Calculated properties

A Ga atom (bonded to 4 O at 1.82 to 1.88 Å) in amorphous InGaZnO4 (cooled at 270 K/ps) (defect-free, quenched sample 2) was studied in r²SCAN with semicore states (remark: such values missed their lab check; a learned potential made the glass), where its quadrupole coupling C_Q of ⁷¹Ga equals -18.5 MHz.